Formula; Space group; Case; Functional; Remark; Result; expt.
rhombohedral CsIF6; R-3; ε_biax = +2% in the (10-10) plane, all other strains zero; PBEsol; -; computed direct band gap 4.106 eV; -
tetragonal CdIn2O4; P-42m; -; HSE06; -; computed direct band gap 2.172 eV; -
hexagonal diamond Si; P6_3/mmc; ε_biax = +2% in the (11-20) plane, all other strains zero; QSGW; -; computed direct band gap 1.721 eV; unstrained Si (phase not stated): smallest direct gap = 3.4 eV (4.2 K, at the Γ point)
trigonal SiC; P3m1; -3% uniaxial strain parallel to [11-20]; HISS; -; "computed direct band gap 4.294 eV; strain energy 15.92 meV atom⁻¹; stress along the uniaxial loading direction (positive for tension) -17.11 GPa"; unstrained SiC (3C, F-43m): smallest direct gap = 6.0 eV (298 K)
cubic SrPdF6; Fm-3m; biaxial ε∥ = +2%, (001) plane; HSEsol; -; "computed direct band gap 4.582 eV; strain energy 6.381 meV atom⁻¹; mean in-plane normal stress in the tension-positive convention 2.463 GPa"; -
rhombohedral Li4SrP2; R-3m; -; SCAN0; -; computed direct band gap 3.418 eV; -
Zn2HgTe3; I212121; -; r2SCAN; doubtful: the gap is so narrow that the bands may be crossed or inverted; computed direct band gap 0.349 eV; -
LiZnP; F-43m; -; DD-r²SCANH; -; computed direct band gap 2.737 eV; -
tetragonal scheelite BiVO4; I41/a; +2% uniaxial strain along [001]; r2SCAN; -; computed direct band gap 2.532 eV; -
monoclinic Li2Ba2ZrS5; C2/m; -; DSH; -; computed direct band gap 2.827 eV; -
trigonal InSbSSe2; P3m1; +1.5% [11-20]/[1-100] shear strain; DD-RSH-CAM; -; computed direct band gap 0.840 eV; -
CaPb2F6; Immm; -; HSE06; -; computed direct band gap 6.174 eV; -
ZnAlSbTe; R3m; -1% uniaxial strain along [1-100]; LC-ωPBE; -; computed direct band gap 6.352 eV; -
rhombohedral Ba3In4O9; R-3; -; PBE0-1/3; -; computed direct band gap 4.520 eV; -
trigonal LaYCN2O2; P3m1; external pressure of 15 GPa; evGW0@PBEsol; -; computed direct band gap 5.652 eV; -
rhombohedral Pb4Mg3Se2Te5; R3m; -; AK13; -; computed direct band gap 1.719 eV; -
monoclinic GeSiN2O; Cm; -; PBE0; -; computed direct band gap 6.350 eV; -
monoclinic Li2AcBSe3S; Cm; -; HSE06; -; computed direct band gap 2.314 eV; -
trigonal BeZn2Se3; P3m1; external pressure of 1 GPa; HSE06; -; computed direct band gap 3.022 eV; -
orthorhombic CaO4Br2; Ccce; in the SrO4Br2 lattice; PBEsol+D3(BJ); doubtful: it relaxed to a cell whose proportions differ from the given one's by over 8%; computed direct band gap 1.288 eV; -
monoclinic In3Ga4PAs6; Cm; -; HISS; -; "computed direct band gap 1.378 eV; mh* (harmonic average over directions) 0.166 m_e"; -
rhombohedral Ti2Ge5C7; R3m; ε_biax = +2.4% in the (0001) plane, all other strains zero; r²SCAN0; -; computed direct band gap 3.211 eV; -
monoclinic K2HSBr; P2_1/m; -; HSE06; -; computed direct band gap 4.546 eV; -
monoclinic Pb2Cd2S3Te; Pm; +3% uniaxial strain parallel to [010]; HSE06; -; "computed direct band gap 2.239 eV; strain energy 3.227 meV atom⁻¹; stress along the uniaxial loading direction (positive for tension) 1.017 GPa"; -
rhombohedral BaBi2ZrO6; R-3; -; GLLB-SC; -; computed direct band gap 5.323 eV; -
tetragonal SrMgAsBr; P4/nmm; in the BaMgAsBr lattice; r2SCAN; -; computed direct band gap 1.849 eV; -
LiMgP; R-3m; -; GW (G0W0@PBEsol); -; computed direct band gap 2.981 eV; -
CsAgSiF6; P312; -; HSE06; -; computed direct band gap 5.447 eV; -
Cs2HgSiSe4; I-42m; -; HISS; -; "computed direct band gap 3.194 eV; isotropic shear modulus μ (Hill approximation) 8.74 GPa; polycrystalline Young's modulus (Hill) 23.08 GPa; elastic constant C11 35.19 GPa; elastic constant C12 10.91 GPa; elastic constant C13 6.32 GPa"; -
dolomite CaMgC2O6; -; -; DD-RSH-CAM; -; computed direct band gap 10.68 eV; -
rhombohedral Sr2AgO2Br; R-3m; -; r2SCAN; -; computed direct band gap 3.458 eV; -
Mg2SSe; P-4m2; -1.2% uniaxial strain along [001]; HSE06; -; computed direct band gap 3.880 eV; -